Calculated properties

fluorine incorporated in place of oxygen in an amorphous Ga-Zn-O network (Ga-to-Zn ratio of 1 to 1) (O site originally coordinated by Ga (1.80 Å) and two Zn (1.85 and 1.96 Å)) was studied in DD-PBE0 (remark: a learned potential made the glass; not checked against measurements; one site in one model; includes a lasting rearrangement of the glass), where its Fermi level, counted upwards from the conduction band minimum, at which the ion takes two electrons and parts into a neutral O vacancy and a distant ion (charge +1) equals -0.79 eV.
Ru diffusion along the Σ5 (210)[001] symmetric tilt grain boundary in fcc Ir was studied in r²SCAN (remark: this method missed its lab check), where its excess energy of Ru on a substitutional site over the most favorable Ru configuration there equals 0.00 eV, its ΔE(Ru_Ir–V_Ir) vs. the lowest-energy Ru configuration there equals 1.36 eV and its excess energy of interstitial or interstitialcy Ru over the most favorable Ru state there equals 1.96 eV.
inward diffusion of O at the Si-terminated C49-TiSi2(021) surface (axes a < c < b, 1.2 O atoms/nm², from its most stable site up to 2.37 Å deep to that 2.37 to 4.73 Å deep) was studied in BEEF-vdW + harmonic transition-state theory on rescaled rev-vdW-DF2 geometries and vibrations (remark: not checked against measurements; the real surface would probably be partly covered by its own adatoms; metastable, as a structure with a displaced host atom lies lower), where its decimal logarithm of the rate constant k in reciprocal seconds at 200 °C equals 1.5, its decimal logarithm of the rate constant k in reciprocal seconds at 300 °C equals 3.5 and its decimal logarithm of the rate constant k in reciprocal seconds at 400 °C equals 4.9.
Within r2SCAN+rVV10, a 1T-HfS2-monolayer-supported Mg4 cluster (lowest-energy flat-lying configuration) (remark: the flat form isn't level) is found to have a minimum Mg-Mg interatomic distance in the cluster of 3.02 Å, a closest contact with a surface S atom of 2.46 Å, a net Bader charge of the cluster of 3.93 e, a Hirshfeld net spin population N↑ − N↓ of the cluster of 0.0 μ_B and an adhesion energy relative to the free cluster frozen in its supported geometry (positive = bound) of 4.73 eV.
A C atom (bonded to H and 2 C; one of 2 alike) of intact adsorbed CoCp2 on bare (0001)-oriented cobalt surface (coverage 1.19 × 10¹⁴ cm⁻²) was studied in PBEsol ΔSCF on r2SCAN+rVV10 geometries (remark: its lab check passed, but had no case like this; partly dissociated, with a bond stretched by over 18%; at best metastable, as a reacted form is lower), where its binding energy of the C 1s photoemission line (zero at the Fermi level, calibrated using one measured line) equals 284.09 eV.
Within r2SCAN+rVV10, the band of the bend of NH bonded to two Si (the 4th highest in wavenumber of 4 such; one mode per cell) at the reacting site after the step N-H* + SiCl4 → N-SiCl3* + HCl on β-Si3N4(0001) with 6.0 NH2 and 6.0 NH per nm² (1.5 nm² cell) (remark: not checked against measurements; the product may have lower forms) is found to have an infrared band strength per cell for out-of-plane polarisation of 1.7 km/mol.
Within r2SCAN on HSE06 geometries, Ca on Ga's site next to a vacancy of O in β-Ga2O3 (space group C2/m) (charge +3, spin 1, on the Ga site with 4 O at a mean 1.84 Å and the O site with 3 Ga at a mean 1.91 Å, about C1 symmetry, nucleus: Ga with 4 O at 1.82 to 1.86 Å, 3.38 Å from the atom with the most spin) is found to have a ∫(ρ↑ − ρ↓) dV over the atom's Voronoi cell of -0.002 electrons.
the aqueous cleavage of the Si-N bond of SiF3-N(SiH3)2 (a cluster model of silicon nitride) by HF (2 further explicit waters, etchant at 1 mol/L, associative path) was studied in LC-ωPBE-D3(BJ)/SMD//B3LYP-D4 (remark: this method missed its lab check; ωB97M-V's Si-N barriers are far below those from measured etch rates), where its Gibbs energy of activation at 25 °C taken as the largest increase from the reactants or any preceding minimum equals 35.1 kJ mol⁻¹ and its log10 of the Eyring rate constant per bond (s⁻¹) at 25 °C and 1 M etchant equals 6.6.
F_i at the As core of the full 60° dislocation in gallium arsenide (GaAs) (space group F-43m, No. 216) (Burgers vector 1/2⟨110⟩, line along ⟨110⟩, glide plane (111), core structure: glide set, with a 5/7 ring and a single period, one defect per 16.0 Å of line) was studied in HSE06 on r2SCAN geometries (remark: not checked against measurements), where its equilibrium charge state q at the dislocation core for EF = E_VBM + Eg/2 equals 1 e, its lowest-formation-energy charge state in the bulk crystal, EF at midgap equals -1 e and its Fermi level above the bulk VBM at which the defect in the bulk changes between charge states +1 and -1 equals 0.23 eV.
Within r2SCAN+rVV10, the ligand transfer F* + Hhfac → hfac* + HF, which hands hfac to a top Ga atom (originally bonded to 3 N and 3 F) on GaN(0001) with F:Ga(top) = 3:4 (1.40 nm² slab cell) (remark: not checked against measurements; the polar slab has an unscreened field) is found to have an overall reaction energy for the lowest-energy surface structure found, separated reactants to separated products of -1.41 eV.
F trapped at a vacancy of B in TiB2 (space group P6/mmm) (F next to 3 Ti and 4 B, including the vacancy's formation, F taken from F2 gas, removed B referred to the pure element) was studied in PBEsol on rescaled r2SCAN geometries (remark: not checked against measurements), where its heat of solution without zero-point correction equals 3.75 eV and its ΔE_sol (with r2SCAN ZPE correction) equals 3.80 eV.
In2O3 (Ia-3) with Ti on 1.56% of the In sites (4.8×10²⁰ cm⁻³) (periodic array of neutral dopants, site beside 6 O, at the undoped r2SCAN lattice, site symmetry 2, no spin-orbit coupling) was studied in TASK on r2SCAN geometries (remark: not checked against measurements; another form is close in energy, and other methods may prefer it), where its doping-induced shift of the lowest VBM-derived level equals -0.172 eV, its SW of the lowest VBM sublevel equals 9 %, its shift of the second-lowest VBM sublevel (doped − undoped) equals -0.006 eV and its spectral weight (SW) of the second lowest of the levels split from the top of the valence band equals 87 %.
ZnO (space group P63mc) with 1.39% Br occupancy of the O sites (5.9×10²⁰ Br atoms per cm³) (regularly spaced neutral dopants, constrained to the pristine r2SCAN cell, no SO coupling) was studied in LAK on r2SCAN geometries (remark: not checked against measurements), where its dopant scattering strength for electrons 0.54 eV from the band edge at scattering vector 0.40 Å⁻¹, as rms matrix element times cell volume equals 67 eV Å³.
An O atom (bonded to 3 In and 1 Zn; 3.52 Å from the defect) at interstitial H (charge +1; as a hydroxyl; nearest metals Zn at 2.5 Å, In at 2.6 Å, In at 2.6 Å, In at 3.0 Å and Zn at 3.2 Å) in amorphous In-Zn mixed oxide with a molar In-to-Zn ratio of 5:1 was studied in HSE06 on r2SCAN geometries (remark: such values missed their lab check; a learned potential made the glass), where its C_Q (e²qQ/h) of ¹⁷O equals -3.37 MHz.
Within r2SCAN+rVV10, the reaction Zr* + 4 F* + CH3OH(g) → Zr vacancy + ZrF3(OCH3)(g) + HF(g) at a top Zr atom (originally bonded to 6 F; already out on the surface, 6.4 Å from its lattice site) on fluorinated m-ZrO2(-111) with 18.0 F/nm² (restructured surface, 1.33 nm² supercell) (remark: this method missed its lab check on which materials etch; the surface has many rebuilt forms, and lower ones may exist; the surface is metastable, as it has a lower form) is found to have a total reaction energy per atom removed of 2.91 eV.
A complex of Y on the Al site and Zn on the Al site in α-alumina (space group R-3c, No. 167) (charge +1, spin 1, about C1 symmetry, nucleus: Y with 8 O at 2.07 to 3.03 Å, part of the defect, 3.09 Å from the atom with the most spin) was studied in HSE (remark: the isotropic part lacks core polarization), where its ⁸⁹Y isotropic hyperfine coupling constant equals -5.57 MHz and its Y-89 axial HFCC b (A∥ = a_iso + 2b) equals -1.58 MHz.
HI adsorbed on Rh(111) precovered with 6.0 Cl per nm² (1.01 nm² cell) was studied in rev-vdW-DF2 (remark: this method missed its lab check on clean surfaces; an adsorbed state may be short-lived), where its ΔΔE_ads vs. clean surface (positive = weaker binding) equals -0.03 eV.
An In atom (with a share of the trapped electrons; neighbours O at 2.13, 2.18 and 2.29 Å; nearest metal Zn at 2.63 Å; 2.85 Å from the defect) at interstitial H (charge -1; as a hydroxyl; nearest metals Ga at 2.3 Å, Zn at 2.4 Å, In at 2.7 Å, Zn at 2.8 Å and In at 2.9 Å) in amorphous In-Ga-Zn-O (In:Ga:Zn = 5:1:3) was studied in r2SCAN ΔSCF (remark: not checked against measurements; a learned potential made the glass; it may ionize in a larger cell; metals trap two of the electrons, and in HSE06 such forms are almost never as stable as charge +1; includes a lasting rearrangement of the glass; without the cell's charged background, about 0.2 eV higher per unit of positive charge), where its ΔEB(In 3d) with respect to the pristine-film In average equals -0.72 eV.
Within HSE, Ru on the Ti site in tetragonal strontium titanate (space group I4/mcm, No. 140) (charge +1, spin 3/2, about C1 symmetry, nucleus: O with 1 Ru at 1.91 Å, 1 Ti at 2.07 Å and 2 Sr at 2.66 to 2.74 Å, 1.91 Å from the atom with the most spin) (remark: some of the distortion may be the host's own) is found to have a site-projected net spin of p character (PAW sphere) of 0.127 electrons.
SiH2Cl2 adsorbed at Co/Si-terminated CoSi(100) with 3.2 nm⁻² of pre-adsorbed Me-amd (1.56 nm² cell, Me-amd: N,N'-dimethylacetamidinate) was studied in RPBE//rev-vdW-DF2 (remark: the same calculation in rev-vdW-DF2 missed its lab check on clean surfaces; it may split as it lands; an adsorbed state may be short-lived; the layer has a lower arrangement that the search missed; the clean surface's cell may differ in width; it binds differently on the clean surface), where its ΔΔE_ads vs. clean surface (positive = weaker binding) equals 0.94 eV.
the (11-25) symmetric tilt boundary about the [1-100] axis in hexagonal close-packed Zr was studied in RPBE (remark: not checked against measurements; the work of separation may be too high; may not be converged; may depend on the cell's size; the boundary is a wide layer), where its work of separation (W_sep) equals 2.72 J m-2.
the reaction SiF2I* → SiFI* + F* on Si-terminated HfSi(210) (axes b < c < a) was studied in r2SCAN+rVV10//rev-vdW-DF2 (remark: the same calculation in rev-vdW-DF2 missed its lab check), where its intrinsic activation energy of the surface step, from the adsorbed reactant equals 0.46 eV.
Within PBE0-D3(BJ)/SMD//B3LYP-D4, the HF-induced splitting of the Si–N bond in a water-solvated silicon nitride cluster (Si(NH2)3-NH2) (A-type (associative) path, +1 explicit H2O, 1 M etchant) (remark: this method missed its lab check; ωB97M-V's Si-N barriers are far below those from measured etch rates) is found to have a Gibbs energy of activation at 25 °C taken as the largest increase from the reactants or any preceding minimum of 23.1 kJ mol⁻¹ and a log10 of the Eyring rate constant per bond (s⁻¹) at 25 °C and 1 M etchant of 8.8.
Within HSE, oxygen interstitial near the heterointerface of an amorphous HfO2 film on amorphous InGaZn4O7 (1.6 Å deep into amorphous HfO2 (interface 2), Q = +2 bonded to 1 O, Q = -2 bonded to 1 Hf + 1 In + 2 Zn) (remark: one site in one model; the glass itself may hold the carrier; its depth differs with its charge; this method missed its lab check) is found to have a (+2/+1) charge transition level above the VBM of amorphous InGaZn4O7 of 0.95 eV, a separation between the amorphous InGaZn4O7 conduction-band edge and the +2/+1 trap level, EC − Et of 1.53 eV, a (+2/+1) charge transition level above the VBM of amorphous HfO2 of 0.92 eV and a separation between the amorphous HfO2 conduction-band edge and the +2/+1 trap level, EC − Et of 4.64 eV.
Random substitution of nickel by copper in nickel monosilicide (NiSi) (space group Pnma, No. 62) (12.0 defects per 100 lattice sites, i.e. 24% of the Ni sublattice) was studied in LDA on PBEsol geometries (remark: a cell changed shape, which a film might not allow), where its density of states at the Fermi level equals 0.35 states/(eV atom).
An O atom (bonded to 2 Si at 1.66 to 1.67 Å with an angle of 166°; 3.3 Å from the defect's centre; 2.8 Å into the amorphous SiO2 from the Si0.75Ge0.25/SiO2 interface at the channel's lower face) at a Si dangling bond (backed by two Ge and one Si) with Sb in place of the Si (charge 0; 0.2 Å into the Si0.75Ge0.25 from the Si0.75Ge0.25/SiO2 interface at the channel's lower face) in a stack of HfO2/SiO2 on Si0.75Ge0.25(001) pseudomorphically strained to Si was studied in HSE06 ΔSCF (remark: atoms' shifts narrowly missed their lab check; one small model of the interface; the alloy is an ordered stand-in), where its O 1s BE shift vs. the same atom without the defect equals -0.15 eV.
gaseous SnMe(NH2) (name: amido(methyl)tin) was studied in G0W0@ωB97X-D3(BJ)//ωB97X-D3(BJ) (remark: not checked against measurements), where its EB of occupied level 8 (numbered from the HOMO, degenerate levels grouped) equals 25.8 eV.
Co on the Zr site in monoclinic zirconia (space group P2_1/c, No. 14) (charge -2, spin 3/2, about C1 symmetry, nucleus: O with 3 Zr at 2.10 to 2.22 Å and 1 Co at 2.25 Å, 2.25 Å from the atom with the most spin) was studied in HSE, where its Fermi contact hyperfine coupling a_iso of ¹⁷O equals -8.76 MHz, its axial component of the ¹⁷O hyperfine tensor, (A∥ − A_iso)/2 equals -2.30 MHz, its ¹⁷O quadrupolar coupling constant CQ equals -0.38 MHz, its asymmetry parameter of the electric-field-gradient (EFG) tensor equals 0.88, its ∫(ρ↑ − ρ↓) dV over the atom's Voronoi cell equals 0.029 electrons and its site-projected net spin of s character (PAW sphere) equals 0.003 electrons.
Within r2SCAN on HSE06 geometries, a complex of Be on the Al site and Zn on the Al site in wurtzite aluminum nitride (charge -1, spin 1/2, about Cs symmetry, nucleus: N with 3 Al at 1.85 to 1.88 Å and 1 Zn at 1.98 Å, 3.36 Å from the atom with the most spin, mean of 2 alike) (remark: in a test radical the isotropic part was over 25% off the all-electron value) is found to have an isotropic ¹⁴N hfcc of 2.72 MHz and a ¹⁴N anisotropic hyperfine constant b (A∥ = a + 2b) of 2.34 MHz.
Within ωB97M-V/C-PCM//B3LYP-D4 with no outer waters and a literature proton hydration energy, the solution-phase equilibrium [Bi(CH3N5)(OH)(H2O)5]²⁺ ⇌ [Bi(CH3N5)(OH)2(H2O)3]⁺ + H⁺ + H2O (solvent: water) (ligand, in any protonation state: 5-aminotetrazolate) (remark: the same calculation in ωB97M-V/SMD missed its lab check) is found to have an acidity constant pK_a at 25 °C of -3.8.
the reaction MoOI* → MoI* + O* on Mo/Si-terminated tetragonal MoSi2(110) was studied in RPBE//rev-vdW-DF2 (remark: this method puts whole depositions too far uphill), where its surface reaction energy ΔE, each adsorbate in its own cell equals 0.84 eV.
Within rev-vdW-DF2, the band of the rock of CH3 bonded to C (the 2nd highest in wavenumber of 5 such; 4 modes per cell) at the reacting site after the step Si-H* + Mo(NtBu)2(NMe2)2 → Si-Mo(NtBu)2(NMe2)* + HNMe2 on hydrogen-terminated silicon (100)-(2×1) with one hydrogen atom at each end of every dimer (1.2 nm² per periodic cell) (remark: the product may have lower forms) is found to have a harmonic vibrational frequency (intensity-weighted average) of 1007 cm⁻¹.